## Mg5Au [No. 123]
DFT (r2SCAN) results
ρ_0 × λ (∥ c): 11.05 10⁻¹⁶ Ω m²

## Mg2WAu3 [No. 123]
DFT (PBEsol) results
ρ_0 × λ (∥ c): 17.31 10⁻¹⁶ Ω m²

## HfTiRuN3 [No. 107]
DFT (r2SCAN) results
ρ_0 × λ (∥ c): 79.22 10⁻¹⁶ Ω m²

## CaGa3Al [No. 107], at the lattice parameters of BaGa3Al
DFT (PBEsol) results
ρ_0 × λ (∥ c): 24.16 10⁻¹⁶ Ω m²